Calculations on an O vacancy in amorphous InGaZnO4 (cooled at 270 K/ps) (mean over O sites bonded to 3 In + 1 Ga) with r2SCAN (remark: a learned potential made the glass; not checked against measurements) yield an energy referenced to the average over O sites, charge +2 of 0.15 eV. With B2GP-PLYP-D3(BJ)//ωB97X-D3(BJ), we obtain for dissociative electron capture by gaseous SiBr₃ to give SiBr₂ + Br⁻ (remark: not checked against measurements) a thermochemical reaction threshold ΔE(0 K) of -1.03 eV. With DLPNO-CCSD(T)/CBS//B3LYP-D4 plus ωB97M-V/SMD solvation, we obtain for the aqueous reaction H3PO4 + In(OH)2(OInF(OH)(H2O))(H2O) → P(O)(OH)2(OInF(OH)(H2O)) + In(OH)3(H2O) (non-ionized species at 1 mol·L⁻¹ in pure water, solvent not modeled explicitly) (remark: checked against only a few measurements) a ΔrG(25 °C) of -9.0 kJ mol⁻¹. Calculations on the gas-phase dissociative electron attachment e⁻ + GaH(OH) → Ga(OH) + H⁻ with r2SCAN-D4//ωB97X-D3(BJ) (remark: not checked against measurements) yield a thermochemical reaction threshold ΔE(0 K) of 0.53 eV. With transition-state theory on rev-vdW-DF2//r2SCAN+rVV10, we obtain for the reaction O-H* + SiH3Cl → O-SiH3* + HCl on amorphous SiO₂ surface bearing 4.1 OH groups per nm² (10 Pa gas pressure, 1.45 nm² cell) (remark: not checked against measurements; one patch of a glass that a learned potential made; the reference surface relaxed to a lower form; the slab has a lower form) an activation energy from the local Arrhenius slope for gaseous product desorption at 250 °C of 0.31 eV and a decadic logarithm of the rate constant for release of the gaseous product from the surface in s⁻¹ at 250 °C of 12.2. With r2SCAN, we obtain for the Lu vacancy on Lu/Si-terminated CrB-type LuSi(001) (ideal cut) (remark: this method missed its lab check on pure metals' adatoms; this ideal face wouldn't be stable in equilibrium) a migration energy Em for motion along [100] of 1.74 eV and an activation energy for diffusion along [100] (formation + migration), stoichiometric crystal at 300 °C of 2.79 eV. With transition-state theory on PBE0-D3(BJ) on r2SCAN+rVV10 geometries, we obtain for one HCl molecule in OH-containing amorphous SiO₂ (OH/Si molar ratio 1/6, cell composition Si₃₆O₇₅H₆) (remark: not checked against measurements; the glass is a bond-switching model; uncertain by an order of magnitude or more; a real film may be far more permeable; in some cells the top is approximate, as no saddle converged, or a lower path may be missing) a log10 permeability in mol/(m s Pa) at 200 °C (dilute-gas limit, median of 5 cells) of -24.1 and a log10 permeability in mol/(m s Pa) at 400 °C (dilute-gas limit, median of 5 cells) of -21.5. Calculations on the first transition state in the aqueous oxidation of the Si-Ge bond of SiH2F-GeH3 (a cluster model of SiGe) by peracetic acid (3 further explicit waters, etchant at 1 mol/L, multistep oxidation; at this point: Si-O forms and H transfer) with ωB97M-V/SMD//B3LYP-D4 yield a Si–Ge(leaving group) Wiberg bond index of 0.93, a charge of the central Si in Knizia's intrinsic atomic orbital scheme of 0.94 e, a net atomic charge of the leaving Ge from IAO population analysis of 0.17 e and a Wiberg index of the developing Si···O bond of 0.30. Calculations on H2 adsorbed on (111)-oriented TiN terminated by a full monolayer of fluorine instead of the next plane of nitrogen (0.93 nm² supercell) with r2SCAN+rVV10 yield a shortest hydrogen–fluorine distance, from the molecule to the surface of 2.83 Å and a net molecular charge in the adsorbed state (Bader partitioning) of 0.01 e. With r2SCAN+rVV10 + transition-state theory with a kT/h prefactor, we obtain for a Ge dangling bond back-bonded to three O atoms near the GeO₂/Ge(001) interface (3.7 Å into the amorphous GeO2 from interface 2, total charge 0, reaction: Ge-H + H2O → Ge-OH + H2) (remark: one path at one site in one model; the products have a lower arrangement; not checked against measurements) a log10 kr (s⁻¹, ZPE-corrected, T = 125 °C) of -7.4 and a log10 kr (s⁻¹, ZPE-corrected, T = 400 °C) of 1.1. Calculations on substitutional C at the O site in an amorphous SiO₂ stack between Ru(0001) electrodes with 1.1 extra O/nm² (distance to the outermost electrode plane 9.2 Å, interface 1, in am-SiO₂, coordination 2 Si, sheet density 10.5×10¹³ cm⁻²) with LAK (remark: one site in one model; includes a wider rearrangement of the stack; not checked against measurements) yield a formation energy for an electron chemical potential equal to the electrode Fermi level, using graphite and gas-phase O₂ molecules as references of 7.68 eV. Calculations on Au on Si's site next to In on Si's site in diamond cubic Si (space group Fd-3m) (net spin 1 μB at charge -1 and 0 μB at charge -2) with DD-r2SCAN (remark: such values missed their lab check) yield a vertical optical ionization energy, electron to the conduction band, initial charge state -2 of 0.18 eV and a vertical PL energy, valence band hole captured by the defect at q = -2 of 0.96 eV.